## TaI3Br2 in P-62c, #190
optB86b-vdW results
magnetic moment: 0.00 μB per atom

## NHCl in P2, #3
r2SCAN+rVV10 results
magnetic moment: 0.00 μB per atom

## NaFe11O16 in P1, #1
r2SCAN+U results
magnetic moment: 0.00 μB per atom

## KYSe2 in Fd-3m, #227
DFT (r2SCAN) results
magnetic moment: 0.00 μB per atom

## NSe2Br3 in C2, #5
r2SCAN+D4 results
magnetic moment: 0.00 μB per atom

## PrAuSb2 in P4/nmm, #129
r2SCAN+rVV10 results
remark: 4f moments left out
magnetic moment: 0.00 μB per atom

## Al2O3 (aluminum oxide) in Fdd2, #43
r2SCAN+D4 results
magnetic moment: 0.00 μB per atom

## NaAuSc2O4 in P-3m1, #164
DFT (r2SCAN) results
magnetic moment: 0.00 μB per atom

## Na5CoO2(CO3) in Pmm2, #25
DFT (r2SCAN) results
magnetic moment: 0.00 μB per atom

## BaGe2S5 in P31m, #157
r2SCAN+rVV10 results
magnetic moment: 0.00 μB per atom

## KGeP in P63mc, #186
r2SCAN+rVV10 results
magnetic moment: 0.00 μB per atom

## Ba6Ni2O9 in I4/m, #87
r2SCAN+U results
magnetic moment: 0.00 μB per atom

## MgCrO3 in Pc, #7
r2SCAN+U+rVV10 results
remark: the magnetic order is undecided
magnetic moment: 0.40 μB per atom

## K4CrAgP2 in Pmma, #51
r2SCAN+rVV10 results
magnetic moment: 0.00 μB per atom

## K2NaFe3Se4 in C2
DFT (r2SCAN) results
magnetic moment: 0.00 μB per atom

## KBiClF6 in Cm, #8
DFT (r2SCAN) results
magnetic moment: 0.00 μB per atom